Simulation summary

compound  system  method  remark  E_des of the etch product [eV]
HfF4(100)  reaction HfI2* + 2 F* → Hf vacancy + HfF2I2(g) at a top Hf atom (originally bonded to 6 F), 1.52 nm² cell  ωB97M-V//r²SCAN+rVV10  not checked against measurements; a state may be metastable  3.57